DFT results

At the DFT (PBEsol) level, a neutral As vacancy in In3P2As [No. 156] (24-atom cell, from the pure elements) (remark: doubtful) shows an energy of formation of 2.3 eV.
According to PET-MAD-S 1.6 (machine-learned potential), a neutral Sc vacancy in ScCu2N2I [No. 187] (24-atom cell, from the pure elements) has an energy of formation of 4.8 eV.
At the DFT (r2SCAN) level, a neutral Cu vacancy in NbRuCuAl [No. 47] (32-atom cell, from the pure elements) shows an energy of formation of 0.9 eV.
At the MACE-MPA-0 (machine-learned potential) level, a neutral O vacancy (4-fold site) in hexagonal La2O3 [No. 164] (30-atom cell, La-rich) shows an energy of formation of 0.0 eV.
According to PET-OMat-S (machine-learned potential), a neutral Ga vacancy (site 1 of 4) in Ga4Te2SeS [No. 156] (32-atom cell, from the pure elements) (remark: doubtful: it includes the strain energy of another functional's geometry) has an energy of formation of 1.6 eV.
At the DFT (PBEsol) level, neutral antisite Ge on the Se sublattice in Ge3SSeTe [No. 8] (24-atom cell, from the pure elements) shows an energy of formation of 1.5 eV.
According to DFT (PBE), a neutral native Si interstitial in GeSi9 [No. 8] (30-atom cell, Ge-rich) (remark: doubtful) has an energy of formation of 3.6 eV.
At the PET-MAD-S 1.6 (machine-learned potential) level, a neutral Sn vacancy in half-Heusler MgAuSn [No. 216] (24-atom cell, from the pure elements) shows an energy of formation of 1.9 eV.
According to DFT (PBE), a neutral K vacancy in CsKPdBr4 [No. 47] (28-atom cell, from the pure elements) has an energy of formation of 4.1 eV.
According to DFT-LDA, a neutral Al vacancy (site 3 of 3) in GaAl3N4 [No. 156] (32-atom cell, from the pure elements) has an energy of formation of 9.8 eV.
At the PET-OMat-S (machine-learned potential) level, a neutral Mo vacancy (site 2 of 2) in TaW2Mo2N5 [No. 156] (40-atom cell, from the pure elements) shows an energy of formation of -0.6 eV.
At the DFT (PBEsol) level, a neutral In vacancy (site 3 of 4) in Sc3In4GaBAl3N12 [No. 143] (24-atom cell, from the pure elements) shows an energy of formation of 6.2 eV.
According to MACE-MPA-0 (machine-learned potential), neutral antisite In on the Al sublattice (site 2 of 2) in InAl3Sb4 [No. 25] (32-atom cell, from the pure elements) has an energy of formation of 0.1 eV.
At the DFT (PBEsol) level, a neutral native Ga interstitial in Ga5AlP6 [No. 6] (24-atom cell, from the pure elements) shows an energy of formation of 3.4 eV.
According to PBE+D3, a neutral N vacancy (next to 3 Ga and 1 In) in InGa3N4 [Amm2] (under -0.5% of biaxial strain in the (010) plane ({110} on the underlying cubic axes), 32-atom cell, from the pure elements) (remark: doubtful: it includes the strain energy of another functional's geometry) has an energy of formation of 2.8 eV.
At the DFT (PBE) level, a neutral B vacancy in InBPSb [No. 160] (28-atom cell, from the pure elements) shows an energy of formation of 0.5 eV.